Calculated properties

SrCoNbO5 (C2/c)
functional: r²SCAN+U
electron effective mass along a direction 18° from [100]: 7.2 m₀
effective electron mass at 18° to the ab-plane normal: 9.9 m₀

Cs2CrTe3O12 (R-3m)
functional: r²SCAN
mn* parallel to the (001) plane: 3.4 m₀
c-axis electron effective mass: 1.0 m₀

NaSn2Cl5 (Pnnm)
functional: r²SCAN+rVV10
c-axis electron effective mass: 0.91 m₀
me* along b: 1.2 m₀
electron mass parallel to the a-axis: 3.6 m₀

BaCuGaF6 (C2)
functional: r²SCAN
electron effective mass at 15° from the normal to the bc plane: 0.57 m₀
me* along b: 0.70 m₀
effective mass mn* for electrons 15° away from the c axis: 0.75 m₀

RbLiGa2H8 (R-3)
functional: r²SCAN
mn* parallel to the (001) plane: 0.56 m₀
c-axis electron effective mass: 0.98 m₀

LaAgSnSe3 (P21/m)
functional: r²SCAN+rVV10
effective mass mn* for electrons 4° away from [101]: 0.56 m₀
me* along b: 0.71 m₀
effective electron mass m*e (∥ [10−1]): 1.1 m₀

thallium cadmium chloride (Pnma)
functional: r²SCAN+rVV10
me* along b: 0.37 m₀
electron mass parallel to the a-axis: 0.65 m₀
c-axis electron effective mass: 10 m₀

BaMnO(BO3) (Pnma)
functional: r²SCAN+U
c-axis electron effective mass: 4.5 m₀
me* along b: 6.3 m₀
electron mass parallel to the a-axis: 6.7 m₀

Ba2Ni3Fe8Sb2O22 (C2/m)
functional: r²SCAN+U
me* along b: 2.2 m₀
electron mass parallel to the a-axis: 2.8 m₀
c-axis electron effective mass: 15 m₀

Cs4EuBr6 (R-3c)
functional: r²SCAN+rVV10
mn* parallel to the (001) plane: 0.41 m₀
c-axis electron effective mass: 0.37 m₀

Cs4B2O5 (Cm)
functional: r²SCAN
effective mass mn* for electrons 8° away from [10−1]: 0.54 m₀
me* along b: 0.56 m₀
effective mass mn* for electrons 10° away from [101]: 0.61 m₀

iron carbonate (C2/c)
functional: r²SCAN+U
me* along b: 1.8 m₀
effective mass mn* for electrons 27° away from the c axis: 5.4 m₀
electron effective mass at 27° from the normal to the bc plane: 9.7 m₀

Rb2VI2Cl4 (I4/mmm)
functional: r²SCAN+U+rVV10
mn* parallel to the (001) plane: 2.6 m₀
c-axis electron effective mass: 3.0 m₀

BaPb2Ti2O7 (R32)
functional: r²SCAN
mn* parallel to the (001) plane: 1.2 m₀
c-axis electron effective mass: 26 m₀

RbGaH2 (Pnma)
functional: r²SCAN
me* along b: 0.11 m₀
electron mass parallel to the a-axis: 0.63 m₀
c-axis electron effective mass: 1.4 m₀

PbLu2Br2 (R-3m)
functional: r²SCAN+rVV10
mn* parallel to the (001) plane: 0.24 m₀
c-axis electron effective mass: 2.8 m₀

C12H11ClN4O (P-1)
functional: r²SCAN+rVV10
electron effective mass at 9° from the normal to the bc plane: 3.4 m₀
effective electron mass along a direction 6° from [010]: 9.8 m₀

C16H15ClN2OS (P-1)
functional: r²SCAN+rVV10
electron effective mass at 9° from the normal to the ac plane: 3.0 m₀
electron effective mass along a direction 7° from [100]: 15 m₀

tungsten diselenide (P-6m2)
functional: r²SCAN+rVV10
mn* parallel to the (001) plane: 0.64 m₀
c-axis electron effective mass: 0.60 m₀

beta-sodium aluminum fluoride (Immm)
functional: r²SCAN
me* along b: 0.59 m₀
c-axis electron effective mass: 0.60 m₀
electron mass parallel to the a-axis: 0.60 m₀

K2CeAlSi4O12 (C2/c)
functional: r²SCAN+U
me* along b: 18 m₀

FrTiBr3 (C2/m)
functional: r²SCAN+U+rVV10
effective mass mn* for electrons 2° away from the c axis: 14 m₀
electron effective mass at 2° from the normal to the bc plane: 37 m₀

AcPaS4 (P4/mmm)
functional: r²SCAN+rVV10
mn* parallel to the (001) plane: 2.2 m₀
c-axis electron effective mass: 2.5 m₀

TlCuCoCl4 (I-4)
functional: r²SCAN+U+rVV10
mn* parallel to the (001) plane: 14 m₀
c-axis electron effective mass: 29 m₀